Relaxed structures from a DFT study of La substituting for Hf at the (011) twin boundary in monoclinic HfO2

They can include metastable forms and reference structures, such as a clean host or a free molecule. Learned potentials proposed many of the starting structures, and made any amorphous part.

A periodic cell (Hf79LaO160, charge -1), relaxed in r2SCAN:
240
Lattice="-3.3708 10.3634 -10.4455 3.3708 10.3634 10.4455 14.469 0 5.2227" pbc="T T T"
La -2.441 10.496 -8.974
O -0.479 9.492 -8.575
O 3.373 11.231 -7.007
O -1.683 11.237 -6.82
Hf 0.025 10.142 -6.688
Hf 5.087 10.153 -6.749
Hf 2.199 12.751 -6.304
O -1.193 8.608 -6.043
O 3.948 8.616 -6.037
O -1.19 13.835 -6.029
O 0.62 6.434 -5.333
O 0.655 11.638 -5.294
O 5.734 11.624 -5.338
O 1.119 9.108 -5.09
O 6.222 9.111 -5.106
O 1.125 14.301 -5.107
O 2.926 6.931 -4.388
O 2.947 12.101 -4.397
O 8.035 12.107 -4.405
Hf -0.465 7.988 -4.134
Hf 4.66 7.995 -4.129
Hf -0.461 13.178 -4.131
Hf 4.665 13.172 -4.135
Hf 1.755 5.406 -3.703
Hf 1.766 10.592 -3.683
Hf 6.873 10.584 -3.704
Hf 1.759 15.762 -3.697
O 3.49 9.514 -3.428
O 8.591 9.518 -3.44
O 3.491 14.69 -3.433
O 0.18 6.525 -2.723
O 5.306 6.522 -2.723
O 0.181 11.704 -2.707
O 5.293 11.703 -2.723
O 0.18 16.88 -2.725
O 10.301 11.783 -2.614
O 0.673 3.866 -2.515
O 0.679 9.033 -2.494
O 5.793 9.027 -2.497
O 0.677 14.209 -2.499
O 5.8 14.208 -2.499
O 10.762 8.893 -2.436
O 2.49 6.048 -1.797
O 7.605 6.036 -1.794
O 2.495 11.223 -1.786
O 7.574 11.198 -1.778
O 2.495 16.387 -1.789
Hf 4.231 4.987 -1.537
Hf 4.228 10.15 -1.523
Hf 9.321 10.15 -1.506
Hf 4.221 15.317 -1.53
Hf 1.331 2.415 -1.108
Hf 11.538 7.526 -1.073
Hf 1.322 7.562 -1.09
Hf 6.438 7.557 -1.083
Hf 1.316 12.738 -1.083
Hf 6.44 12.735 -1.085
Hf 11.547 12.73 -1.064
Hf 1.298 17.909 -1.103
O 3.098 3.467 -0.886
O 3.053 8.637 -0.822
O 8.144 8.636 -0.796
O 3.051 13.805 -0.821
O 8.167 13.806 -0.814
O 9.966 6.428 -0.108
O 4.858 6.45 -0.108
O 4.863 11.619 -0.11
O 9.972 11.604 -0.06
O 4.88 16.778 -0.125
O 0.097 19.317 -0.047
O 5.383 3.95 0.101
O 0.235 3.963 0.094
O 0.242 9.114 0.112
O 5.358 9.113 0.113
O 10.468 9.104 0.141
O 0.245 14.265 0.113
O 5.358 14.28 0.113
O 10.466 14.293 0.114
O 2.067 1.961 0.78
O 2.05 6.94 0.817
O 7.169 6.917 0.821
O 12.278 6.909 0.836
O 2.055 12.095 0.819
O 7.171 12.097 0.826
O 2.036 17.305 0.831
O 7.164 17.279 0.822
O 12.252 12.152 0.891
Hf 3.806 2.842 1.075
Hf 8.881 2.809 1.087
Hf 3.784 7.995 1.086
Hf 8.897 7.996 1.096
Hf 3.784 13.168 1.086
Hf 8.906 13.163 1.093
Hf 3.83 18.31 1.087
Hf 0.892 5.404 1.522
Hf 5.998 5.408 1.529
Hf 11.104 5.391 1.529
Hf 0.883 10.58 1.524
Hf 6 10.581 1.525
Hf 11.112 10.584 1.538
Hf 6.01 15.746 1.523
Hf 0.88 15.754 1.514
Hf 11.111 15.767 1.522
O 7.727 4.333 1.795
O 12.83 4.317 1.796
O 2.661 4.4 1.775
O 2.615 9.513 1.79
O 7.724 9.506 1.807
O 12.847 9.517 1.79
O 2.62 14.689 1.787
O 7.73 14.681 1.794
O 12.846 14.71 1.788
O 9.525 1.343 2.492
O 4.441 1.361 2.524
O 4.436 6.539 2.506
O 9.537 6.522 2.503
O 4.426 11.699 2.494
O 9.53 11.699 2.526
O 4.432 16.861 2.502
O 9.525 16.875 2.492
O 4.937 3.87 2.735
O 10.028 3.852 2.722
O 4.923 9.037 2.72
O 10.03 9.032 2.738
O 4.924 14.203 2.722
O 10.039 14.205 2.724
O 10.018 19.39 2.709
O 5.076 19.37 2.768
O 11.841 6.048 3.428
O 1.624 6.056 3.431
O 6.741 6.051 3.434
O 1.617 11.222 3.425
O 6.728 11.217 3.437
O 1.612 16.385 3.43
O 6.736 16.384 3.432
O 11.834 16.4 3.43
O 11.837 11.203 3.454
Hf 3.348 4.975 3.7
Hf 8.463 4.972 3.702
Hf 13.567 4.974 3.702
Hf 3.348 10.15 3.693
Hf 8.459 10.148 3.71
Hf 13.576 10.147 3.703
Hf 3.348 15.326 3.698
Hf 8.464 15.316 3.701
Hf 13.562 15.318 3.697
Hf 10.678 2.384 4.136
Hf 5.563 7.563 4.135
Hf 10.675 7.559 4.139
Hf 5.561 12.737 4.135
Hf 10.671 12.729 4.142
Hf 5.588 17.91 4.142
Hf 10.64 17.916 4.123
O 7.3 3.456 4.406
O 12.373 3.488 4.413
O 2.175 8.636 4.4
O 7.289 8.634 4.415
O 12.405 8.628 4.405
O 2.175 13.808 4.397
O 7.296 13.797 4.401
O 12.401 13.8 4.404
O 12.295 19.024 4.397
O 14.136 1.338 4.983
O 3.991 6.447 5.112
O 9.104 6.443 5.114
O 14.214 6.455 5.109
O 3.991 11.62 5.094
O 9.095 11.615 5.127
O 14.213 11.614 5.118
O 14.206 16.747 5.109
O 9.079 16.784 5.115
O 9.601 3.936 5.336
O 4.486 9.114 5.318
O 9.597 9.109 5.343
O 4.484 14.29 5.329
O 9.598 14.278 5.332
O 6.296 6.918 6.045
O 11.414 6.916 6.042
O 11.405 12.091 6.047
O 11.377 17.256 6.03
O 6.289 12.106 6.054
Hf 13.151 2.804 6.31
Hf 2.913 7.992 6.299
Hf 8.025 7.989 6.316
Hf 13.142 7.99 6.31
Hf 2.908 13.171 6.303
Hf 8.017 13.17 6.317
Hf 13.136 13.162 6.313
Hf 13.079 18.312 6.299
Hf 10.251 5.396 6.748
Hf 5.118 10.577 6.744
Hf 10.226 15.743 6.749
Hf 10.233 10.579 6.756
O 11.976 4.322 7.023
O 6.854 9.506 7.027
O 11.963 9.504 7.017
O 6.869 14.717 6.986
O 11.956 14.671 7.016
O 8.673 6.514 7.72
O 13.781 6.525 7.723
O 3.56 11.699 7.676
O 8.657 11.696 7.734
O 13.774 11.689 7.724
O 13.767 16.813 7.703
O 14.314 3.874 7.941
O 4.051 9.027 7.901
O 9.157 9.023 7.949
O 14.276 9.031 7.942
O 9.163 14.204 7.939
O 14.274 14.189 7.94
O 10.984 6.033 8.653
O 5.836 11.203 8.679
O 10.968 11.215 8.658
Hf 12.717 4.955 8.918
Hf 7.577 10.141 8.933
Hf 12.699 10.145 8.919
Hf 12.702 15.319 8.915
Hf 9.812 7.549 9.35
Hf 14.915 7.558 9.356
Hf 9.796 12.733 9.365
Hf 14.914 12.734 9.356
O 11.534 8.622 9.62
O 11.528 13.801 9.623
O 6.388 8.642 9.652
O 13.346 6.437 10.331
O 8.223 11.615 10.344
O 13.337 11.618 10.331
O 8.733 9.096 10.547
O 13.834 9.11 10.549
O 13.836 14.286 10.554
O 15.649 6.922 11.262
O 10.527 12.102 11.27
O 15.648 12.094 11.254
Hf 12.26 7.994 11.53
Hf 9.353 10.569 11.986
Hf 14.462 10.587 11.959
O 11.108 9.526 12.223
O 16.192 9.504 12.222
O 15.191 11.23 13.851
Hf 16.909 10.14 14.112

A periodic cell (Hf107LaO216, charge -1), relaxed in r2SCAN:
324
Lattice="9.3556 -7.3571 0 5.9847 7.3571 0 -0.0218 0.1695 32.8333" pbc="T T T"
O 9.632 -6.707 0.187
O 5.39 0.63 0.194
O 10.501 0.639 0.204
O 5.921 -1.967 1.096
O 11.033 -1.96 1.09
O 6.796 5.396 1.087
O 8.298 -2.898 1.443
O 3.024 0.918 1.429
O 8.125 0.923 1.421
O 13.232 0.926 1.417
O 4.056 4.456 1.423
O 9.17 4.45 1.446
Hf 8.978 -5.017 1.489
Hf 4.75 2.346 1.486
Hf 9.848 2.342 1.491
Hf 14.516 -0.896 1.641
Hf 4.293 -0.886 1.665
Hf 9.407 -0.889 1.651
O 10.756 -4.449 2.207
O 6.501 2.908 2.283
O 11.587 2.918 2.293
O 9.523 -6.762 2.666
O 5.303 0.61 2.671
O 10.395 0.596 2.683
Hf 6.748 -2.787 2.955
Hf 11.867 -2.803 2.952
Hf 7.623 4.562 2.965
O 2.659 -0.893 3.188
O 7.799 -0.873 3.194
O 12.894 -0.886 3.17
O 7.862 -4.651 3.332
Hf 12.261 1.146 3.342
Hf 2.036 1.173 3.345
O 3.659 2.722 3.334
Hf 7.158 1.154 3.354
O 8.769 2.686 3.354
O 5.812 5.388 3.422
O 4.976 -1.909 3.461
O 10.085 -1.94 3.465
O 10.275 -5.279 4.769
O 6.106 1.927 4.918
O 11.194 1.916 4.899
O 7.405 -2.722 4.98
O 12.493 -2.747 4.976
Hf 14.101 -1.278 5.043
O 3.3 0.798 5.039
O 8.275 4.579 4.979
Hf 3.869 -1.241 5.069
Hf 9.021 -1.239 5.071
O 8.342 0.784 5.149
O 13.436 0.786 5.116
Hf 8.503 -4.56 5.388
Hf 4.294 2.733 5.416
Hf 9.42 2.744 5.421
O 6.51 6.519 5.818
O 4.583 -3.019 6.01
O 5.635 -0.655 5.952
O 10.764 -0.637 5.957
O 9.679 -2.99 6.085
O 5.417 4.299 6.063
Hf 6.774 0.91 6.672
Hf 11.911 0.949 6.669
La 1.596 0.934 6.789
O 6.829 -4.442 6.917
Hf 6.32 -2.439 6.926
Hf 11.474 -2.419 6.943
O 7.858 2.842 6.925
Hf 7.205 4.866 6.912
O 13.04 -0.949 7.047
O 2.87 2.99 6.982
O 2.884 -1.11 7.077
O 7.913 -0.959 7.051
O 8.942 -5.525 7.168
O 5.005 1.752 7.239
O 10.122 1.791 7.231
O 5.238 -1.817 8.539
O 10.347 -1.783 8.532
O 6.119 5.596 8.505
O 7.447 0.964 8.71
O 12.531 0.967 8.726
Hf 8.082 -4.877 8.829
O 7.502 -2.849 8.842
Hf 9.005 2.447 8.81
Hf 3.944 2.474 8.84
O 12.628 -2.82 8.879
O 2.46 0.97 8.934
O 8.358 4.468 8.858
Hf 3.486 -0.938 9.098
Hf 8.573 -0.925 9.073
Hf 13.693 -0.91 9.074
O 9.926 -4.359 9.651
O 5.694 3.022 9.713
O 10.777 3.005 9.709
O 8.866 -6.687 9.755
O 4.698 0.627 9.779
O 9.703 0.65 9.802
Hf 5.934 -2.755 10.331
Hf 11.051 -2.752 10.322
Hf 6.824 4.619 10.33
O 1.888 -0.818 10.627
O 7.026 -0.799 10.609
O 12.125 -0.785 10.611
Hf 1.246 1.244 10.687
Hf 6.374 1.239 10.689
Hf 11.445 1.238 10.687
O 7.059 -4.614 10.774
O 9.256 -1.943 10.838
O 7.966 2.741 10.773
O 2.844 2.778 10.785
O 5.031 5.455 10.833
O 4.146 -1.938 10.851
O 9.487 -5.421 12.285
O 5.253 1.918 12.284
O 10.362 1.921 12.291
O 6.573 -2.698 12.394
O 11.686 -2.685 12.397
Hf 3.066 -1.162 12.403
Hf 8.191 -1.163 12.394
Hf 13.299 -1.155 12.389
O 7.442 4.651 12.4
O 2.433 0.875 12.549
O 7.551 0.869 12.562
O 12.659 0.876 12.556
Hf 7.708 -4.56 12.788
Hf 3.476 2.802 12.784
Hf 8.581 2.794 12.786
O 4.934 -0.611 13.063
O 10.054 -0.607 13.057
O 5.81 6.753 13.063
O 4.614 4.442 13.437
O 8.851 -2.916 13.452
O 9.72 4.438 13.452
Hf 0.809 0.889 14.089
Hf 5.923 0.882 14.088
Hf 11.038 0.884 14.093
O 6.161 -4.452 14.302
O 11.279 -4.451 14.295
Hf 5.477 -2.342 14.265
Hf 10.596 -2.341 14.258
O 2.099 -0.929 14.322
O 7.212 -0.934 14.321
O 12.331 -0.929 14.322
O 7.033 2.903 14.303
Hf 6.347 5.017 14.266
O 8.54 -5.39 14.647
O 4.302 1.968 14.647
O 9.414 1.964 14.649
O 4.836 -0.624 15.533
O 9.95 -0.628 15.529
O 5.709 6.735 15.534
Hf 7.408 -4.6 16.074
O 6.586 -2.687 16.077
O 11.701 -2.689 16.075
Hf 2.962 -1.05 16.143
Hf 8.074 -1.052 16.139
Hf 13.188 -1.048 16.141
Hf 3.166 2.754 16.07
Hf 8.279 2.754 16.072
O 7.461 4.67 16.076
O 7.067 0.949 16.174
O 1.951 0.953 16.17
O 12.178 0.952 16.174
O 3.958 -2.923 16.327
O 9.067 -2.926 16.332
O 4.833 4.435 16.319
O 8.537 -5.429 17.55
O 4.296 1.929 17.548
O 9.409 1.929 17.55
Hf 5.365 -2.546 17.824
Hf 10.478 -2.547 17.822
Hf 6.237 4.811 17.821
O 1.792 -1.037 17.903
O 6.906 -1.038 17.904
O 12.019 -1.038 17.903
O 6.146 -4.51 17.959
O 11.258 -4.511 17.958
O 7.016 2.846 17.957
Hf 0.815 0.865 18.055
Hf 5.929 0.864 18.055
Hf 11.042 0.864 18.057
O 4.415 -0.718 18.282
O 9.529 -0.718 18.282
O 14.642 -0.719 18.282
O 8.913 -3.104 19.068
O 4.669 4.254 19.061
O 9.783 4.254 19.066
Hf 7.693 -4.669 19.41
Hf 3.45 2.688 19.408
Hf 8.564 2.688 19.409
O 2.337 0.795 19.617
O 7.45 0.795 19.616
O 12.564 0.795 19.617
Hf 2.963 -1.257 19.722
Hf 8.077 -1.257 19.721
Hf 13.19 -1.257 19.721
O 6.521 -2.7 19.826
O 11.635 -2.7 19.825
O 7.391 4.657 19.825
O 9.32 -5.839 19.921
O 5.078 1.52 19.92
O 10.191 1.52 19.922
O 4.263 -1.595 21.245
O 9.377 -1.594 21.245
O 5.134 5.76 21.244
O 7.013 -4.668 21.418
O 2.771 2.689 21.418
O 7.885 2.689 21.418
Hf 1.201 1.233 21.505
Hf 6.314 1.233 21.505
Hf 11.428 1.233 21.506
O 1.876 -0.783 21.61
O 6.989 -0.782 21.61
O 12.103 -0.782 21.611
Hf 5.873 -2.74 21.827
Hf 10.986 -2.74 21.827
Hf 6.744 4.617 21.827
O 9.744 -4.289 22.223
O 5.503 3.069 22.224
O 10.616 3.069 22.224
O 8.915 -6.663 22.628
O 4.673 0.695 22.629
O 9.787 0.695 22.63
Hf 3.442 -0.851 23.067
Hf 8.556 -0.851 23.067
Hf 13.669 -0.852 23.067
O 7.447 -2.811 23.282
O 12.56 -2.811 23.282
O 8.318 4.546 23.282
Hf 8.112 -4.837 23.37
Hf 3.869 2.52 23.37
Hf 8.983 2.52 23.371
O 2.31 1.062 23.475
O 7.423 1.062 23.476
O 12.537 1.062 23.476
O 5.078 -1.958 23.647
O 10.191 -1.959 23.646
O 5.95 5.399 23.645
O 9.359 -5.23 24.914
O 5.116 2.126 24.916
O 10.231 2.128 24.916
O 2.77 -0.892 25.086
O 7.883 -0.891 25.085
O 12.996 -0.892 25.085
Hf 6.324 -2.35 25.201
Hf 11.437 -2.351 25.2
Hf 7.195 5.006 25.2
O 6.991 -4.376 25.281
O 2.748 2.98 25.28
O 7.862 2.98 25.28
Hf 1.637 1.019 25.5
Hf 6.751 1.02 25.502
Hf 11.864 1.02 25.502
O 5.52 -0.526 25.936
O 10.632 -0.526 25.933
O 6.39 6.83 25.934
O 4.689 -2.899 26.338
O 9.802 -2.899 26.338
O 5.559 4.457 26.335
Hf 8.563 -4.449 26.742
Hf 4.32 2.909 26.743
Hf 9.434 2.909 26.743
O 3.206 0.951 26.952
O 8.319 0.951 26.953
O 13.432 0.95 26.952
O 7.422 -2.516 27.145
O 12.535 -2.517 27.145
Hf 3.88 -1.065 27.067
Hf 8.993 -1.064 27.065
Hf 14.107 -1.065 27.066
O 8.292 4.839 27.146
O 10.174 -5.595 27.311
O 5.933 1.767 27.315
O 11.045 1.764 27.316
O 5.115 -1.354 28.644
O 10.23 -1.348 28.641
O 5.985 5.996 28.642
O 7.912 -4.486 28.735
O 3.674 2.87 28.738
O 8.786 2.871 28.739
Hf 2.116 1.428 28.845
Hf 7.229 1.428 28.848
Hf 12.343 1.428 28.848
O 2.745 -0.625 28.949
O 7.858 -0.624 28.948
O 12.973 -0.624 28.949
Hf 6.743 -2.52 29.162
Hf 11.856 -2.519 29.161
Hf 7.615 4.837 29.163
O 5.519 -4.083 29.492
O 10.628 -4.08 29.475
O 6.394 3.273 29.498
O 0.647 0.886 30.25
O 5.765 0.887 30.264
O 10.882 0.889 30.271
Hf 4.265 -0.691 30.516
Hf 9.378 -0.693 30.512
Hf 14.492 -0.691 30.514
O 8.29 -2.68 30.608
O 4.045 4.673 30.612
O 9.164 4.679 30.61
Hf 9.08 -4.643 30.745
O 3.278 1.212 30.667
O 8.396 1.212 30.667
O 13.508 1.215 30.665
Hf 4.834 2.714 30.752
Hf 9.948 2.717 30.751
O 5.903 -1.754 31.018
O 11.016 -1.751 31.013
O 6.773 5.602 31.017
O 10.519 -4.25 32.187
O 6.258 3.098 32.227
O 11.377 3.102 32.22
O 3.134 -0.78 32.396
O 8.25 -0.782 32.395
O 13.361 -0.779 32.389
Hf 2.139 1.228 32.447
Hf 7.244 1.222 32.439
Hf 12.355 1.223 32.435
O 7.872 -4.495 32.503
Hf 7.03 -2.587 32.499
Hf 12.135 -2.596 32.497
O 3.627 2.853 32.506
O 8.737 2.86 32.502
Hf 7.903 4.772 32.501

A periodic cell (Hf107LaO216, charge -1), relaxed in r2SCAN:
324
Lattice="9.3556 -7.3571 0 5.9847 7.3571 0 -0.0218 0.1695 32.8333" pbc="T T T"
O 9.627 -6.736 0.204
O 5.386 0.628 0.209
O 10.5 0.623 0.205
O 5.923 -1.964 1.088
O 11.035 -1.967 1.091
O 6.797 5.39 1.091
O 8.304 -2.902 1.435
O 3.005 0.929 1.416
O 8.124 0.934 1.417
O 13.238 0.929 1.415
O 4.058 4.452 1.442
O 9.175 4.452 1.436
Hf 8.989 -5.017 1.471
Hf 4.74 2.341 1.479
Hf 9.86 2.342 1.472
Hf 4.298 -0.883 1.645
Hf 9.413 -0.882 1.649
Hf 14.527 -0.888 1.649
O 10.723 -4.442 2.3
O 6.486 2.916 2.285
O 11.601 2.919 2.286
O 9.526 -6.753 2.675
O 5.283 0.607 2.68
O 10.403 0.612 2.675
Hf 7.628 4.561 2.95
Hf 6.755 -2.794 2.951
Hf 11.861 -2.802 2.954
O 2.678 -0.875 3.181
O 7.786 -0.868 3.176
O 12.904 -0.875 3.188
O 7.895 -4.651 3.338
Hf 2.037 1.155 3.349
Hf 7.146 1.164 3.344
Hf 12.271 1.162 3.334
O 3.651 2.685 3.34
O 8.764 2.699 3.343
O 4.975 -1.921 3.446
O 10.083 -1.917 3.453
O 5.849 5.421 3.453
O 10.305 -5.455 4.905
O 6.081 1.943 4.899
O 11.191 1.939 4.887
O 12.493 -2.778 4.952
O 7.371 -2.74 4.965
Hf 8.962 -1.238 5.048
O 8.277 4.614 4.963
Hf 3.892 -1.238 5.051
Hf 14.09 -1.244 5.051
O 3.212 0.785 5.126
O 8.31 0.8 5.128
O 13.449 0.818 5.11
Hf 8.512 -4.618 5.407
Hf 4.285 2.752 5.415
Hf 9.403 2.756 5.407
O 5.633 -0.65 5.936
O 4.56 -3.005 6.028
O 9.642 -3.021 6.025
O 10.638 -0.627 5.959
O 6.471 6.687 5.982
O 5.41 4.359 6.087
Hf 11.851 0.938 6.639
Hf 1.644 0.91 6.663
Hf 6.764 0.925 6.665
O 12.877 -0.97 6.804
O 6.978 -4.468 6.88
Hf 11.392 -2.474 6.897
Hf 6.331 -2.447 6.927
O 2.709 2.82 6.859
O 7.834 2.849 6.895
Hf 7.254 4.877 6.908
O 2.806 -0.966 7.012
O 7.89 -0.964 7.028
O 9.217 -5.595 7.232
O 4.989 1.783 7.206
O 10.099 1.817 7.198
O 5.214 -1.791 8.507
O 10.331 -1.752 8.499
O 6.394 5.525 8.569
O 2.296 0.949 8.691
O 7.424 0.96 8.686
O 12.452 1.11 8.66
Hf 8.131 -4.865 8.825
O 12.467 -2.99 8.756
O 7.478 -2.842 8.812
Hf 3.862 2.419 8.795
Hf 9.016 2.439 8.812
O 8.508 4.442 8.821
La 13.74 -0.934 8.949
Hf 3.425 -0.948 9.069
Hf 8.562 -0.91 9.066
O 9.919 -4.299 9.675
O 5.657 2.99 9.652
O 10.754 3.02 9.727
O 4.572 0.638 9.781
O 9.701 0.655 9.786
O 8.826 -6.519 9.919
Hf 5.916 -2.744 10.317
Hf 11.042 -2.733 10.322
Hf 6.833 4.56 10.35
O 1.901 -0.786 10.622
O 6.994 -0.783 10.588
O 12.036 -0.798 10.699
Hf 6.315 1.239 10.667
Hf 11.468 1.241 10.669
Hf 1.236 1.279 10.694
O 7.061 -4.579 10.758
O 4.143 -1.915 10.839
O 9.23 -1.927 10.819
O 2.843 2.748 10.761
O 7.932 2.723 10.758
O 5.061 5.279 10.969
O 9.524 -5.388 12.316
O 5.252 1.94 12.273
O 10.36 1.909 12.277
O 6.568 -2.686 12.383
O 11.677 -2.722 12.404
Hf 8.178 -1.153 12.383
Hf 13.3 -1.173 12.393
Hf 3.075 -1.146 12.396
O 7.474 4.651 12.405
O 7.537 0.873 12.543
O 12.677 0.893 12.55
O 2.442 0.886 12.568
Hf 7.714 -4.561 12.772
Hf 3.469 2.803 12.785
Hf 8.589 2.787 12.783
O 4.941 -0.596 13.055
O 10.033 -0.61 13.067
O 5.813 6.762 13.072
O 9.734 4.439 13.445
O 8.836 -2.907 13.455
O 4.58 4.449 13.531
Hf 0.82 0.896 14.096
Hf 5.929 0.89 14.087
Hf 11.043 0.886 14.073
Hf 5.488 -2.342 14.247
Hf 6.358 5.017 14.248
O 11.28 -4.456 14.314
O 6.166 -4.45 14.292
Hf 10.587 -2.346 14.251
O 2.105 -0.926 14.321
O 7.212 -0.923 14.316
O 12.312 -0.918 14.308
O 7.038 2.898 14.294
O 4.303 1.96 14.648
O 9.415 1.967 14.642
O 8.54 -5.396 14.651
O 4.836 -0.639 15.534
O 9.946 -0.63 15.544
O 5.704 6.706 15.551
Hf 7.411 -4.603 16.07
O 6.577 -2.691 16.069
O 11.687 -2.683 16.065
Hf 2.959 -1.053 16.136
Hf 8.07 -1.052 16.131
Hf 13.176 -1.058 16.124
Hf 3.18 2.766 16.074
Hf 8.284 2.757 16.073
O 7.442 4.664 16.067
O 1.953 0.949 16.181
O 12.18 0.95 16.175
O 7.064 0.951 16.175
O 9.056 -2.928 16.344
O 3.937 -2.933 16.351
O 4.794 4.419 16.385
O 8.541 -5.432 17.554
O 4.299 1.92 17.558
O 9.412 1.924 17.553
Hf 5.366 -2.547 17.82
Hf 10.48 -2.544 17.819
Hf 6.234 4.813 17.826
O 1.806 -1.045 17.905
O 6.919 -1.042 17.904
O 12.037 -1.042 17.904
O 6.151 -4.509 17.961
O 11.27 -4.503 17.959
O 7.024 2.849 17.963
Hf 0.823 0.861 18.057
Hf 5.936 0.862 18.059
Hf 11.05 0.861 18.055
O 4.432 -0.72 18.3
O 9.55 -0.717 18.308
O 5.312 6.641 18.322
O 8.921 -3.103 19.074
O 4.687 4.25 19.097
O 9.796 4.252 19.079
Hf 7.7 -4.668 19.408
Hf 3.459 2.689 19.41
Hf 8.572 2.689 19.41
O 2.341 0.794 19.622
O 7.457 0.794 19.623
O 12.569 0.794 19.622
Hf 2.971 -1.258 19.723
Hf 8.085 -1.258 19.723
Hf 13.199 -1.259 19.726
O 6.528 -2.701 19.832
O 11.641 -2.7 19.833
O 7.403 4.656 19.836
O 9.33 -5.826 19.929
O 5.084 1.518 19.93
O 10.2 1.524 19.927
O 4.269 -1.595 21.255
O 9.381 -1.598 21.256
O 5.141 5.765 21.26
O 7.022 -4.669 21.425
O 2.78 2.687 21.426
O 7.893 2.686 21.426
Hf 1.207 1.234 21.505
Hf 6.321 1.233 21.506
Hf 11.435 1.234 21.504
O 1.883 -0.781 21.619
O 6.996 -0.782 21.618
O 12.109 -0.781 21.619
Hf 5.881 -2.739 21.828
Hf 10.995 -2.739 21.828
Hf 6.751 4.618 21.829
O 9.755 -4.288 22.236
O 5.512 3.069 22.233
O 10.625 3.069 22.233
O 8.924 -6.661 22.637
O 4.682 0.695 22.639
O 9.795 0.695 22.635
Hf 8.564 -0.85 23.069
Hf 3.45 -0.85 23.069
Hf 13.677 -0.849 23.071
O 7.453 -2.811 23.291
O 12.566 -2.811 23.291
O 8.324 4.546 23.291
Hf 8.119 -4.836 23.371
Hf 3.877 2.52 23.371
Hf 8.99 2.52 23.37
O 2.318 1.061 23.486
O 7.432 1.061 23.486
O 12.545 1.061 23.485
O 5.084 -1.959 23.655
O 10.198 -1.957 23.655
O 5.955 5.4 23.657
O 9.365 -5.229 24.925
O 5.123 2.129 24.925
O 10.236 2.127 24.924
O 2.778 -0.892 25.095
O 7.891 -0.893 25.096
O 13.005 -0.892 25.096
Hf 6.331 -2.35 25.2
Hf 11.445 -2.35 25.201
Hf 7.203 5.007 25.201
O 6.996 -4.376 25.289
O 2.754 2.981 25.289
O 7.868 2.981 25.288
Hf 1.645 1.021 25.504
Hf 6.759 1.021 25.504
Hf 11.872 1.021 25.504
O 5.527 -0.525 25.941
O 10.641 -0.525 25.942
O 6.399 6.832 25.943
O 4.698 -2.899 26.346
O 9.812 -2.899 26.347
O 5.57 4.458 26.348
Hf 8.57 -4.447 26.744
Hf 4.328 2.91 26.744
Hf 9.441 2.91 26.743
O 3.212 0.952 26.96
O 8.325 0.952 26.96
O 13.439 0.952 26.961
Hf 3.887 -1.063 27.065
Hf 9 -1.064 27.065
Hf 14.114 -1.063 27.066
O 7.43 -2.519 27.153
O 12.543 -2.519 27.153
O 8.302 4.838 27.153
O 10.181 -5.59 27.327
O 5.937 1.764 27.326
O 11.051 1.765 27.326
O 5.123 -1.35 28.649
O 7.923 -4.487 28.746
O 10.236 -1.35 28.651
O 3.68 2.87 28.746
O 8.794 2.87 28.745
O 5.994 6.009 28.65
Hf 2.125 1.427 28.85
Hf 7.238 1.427 28.849
Hf 12.352 1.427 28.849
O 2.751 -0.625 28.954
O 7.864 -0.625 28.954
O 12.977 -0.625 28.954
Hf 6.751 -2.518 29.162
Hf 11.864 -2.518 29.163
Hf 7.622 4.839 29.161
O 5.531 -4.085 29.505
O 10.646 -4.085 29.51
O 6.401 3.273 29.503
O 0.673 0.888 30.289
O 5.785 0.888 30.288
O 10.9 0.888 30.289
Hf 4.273 -0.694 30.514
Hf 9.386 -0.694 30.516
Hf 14.5 -0.695 30.515
O 8.299 -2.677 30.613
O 4.056 4.681 30.613
O 9.169 4.68 30.612
O 3.295 1.208 30.668
O 8.408 1.208 30.667
O 13.522 1.207 30.668
Hf 4.836 2.716 30.749
Hf 9.949 2.716 30.747
Hf 9.078 -4.642 30.75
O 5.905 -1.76 31.021
O 11.019 -1.76 31.023
O 6.778 5.599 31.021
O 6.247 3.096 32.239
O 11.356 3.093 32.244
O 10.481 -4.265 32.253
O 3.137 -0.782 32.397
O 8.248 -0.779 32.397
O 13.363 -0.783 32.4
Hf 2.127 1.218 32.429
Hf 7.241 1.221 32.432
Hf 12.353 1.22 32.428
O 7.854 -4.5 32.495
Hf 7.036 -2.584 32.499
Hf 12.149 -2.584 32.5
O 3.613 2.859 32.496
O 8.728 2.857 32.494
Hf 7.907 4.77 32.497
